Calculated properties

crystal & space group & case & method & remark & result \\
\hline
hydroxylated monoclinic HfO2(-111), with 2.3 terminal OH, 2.3 bridging OH and 2.3 H2O per nm² & - & one impact of a neutral 50 eV Ar atom, incident along the normal, aimed at a point 0.1 Å from the highest Hf atom, on a line that passes 1.78 Å from O 1.0 Å below the top and 0.10 Å from Hf 2.1 Å below the top, slab at 0 K & r2SCAN+rVV10 on r2SCAN geometries & not checked against measurements; the pseudopotentials make the closest collision's repulsion too high; one trajectory, not a mean; too near zero to tell its sign & E_final − E_initial (relaxed slab + outgoing species at rest vs. untouched slab + free projectile) 0.09 eV \\
unsupported (101) nanosheet comprising 8 cationic layers of orthorhombic Pca21-ZrO2 & - & polar axis c, with 1 HF taken up on each face per 37 Å² cell & one-shot HSE06 on r2SCAN+rVV10 orbitals and geometries & not checked against measurements; it may have no barrier to the lower form; sensitive to the arrangement of H; only metastable; the k-mesh can miss a band edge & electron affinity from the bulk CBM at the positive polar surface 1.88 eV; depth of the bulk conduction band minimum below the vacuum level of the negative polar face 3.83 eV \\
the reaction SiHBr3* → SiHBr2* + Br* on Si-terminated HfSi(210) (axes b < c < a) & - & - & r2SCAN+rVV10//rev-vdW-DF2 & not checked against measurements & reaction energy with each species adsorbed separately -0.95 eV \\
diamond cubic Si & #227 & substitutional indium adjacent to the cobalt interstitial, charge 0, spin 1, about C3v symmetry, nucleus: Si with 4 Si at 2.35 to 2.36 Å, 4.51 Å from the atom with the most spin, mean of 3 alike & PBEsol on HSE06 geometries & - & Voronoi spin population of the atom 0.006 electrons \\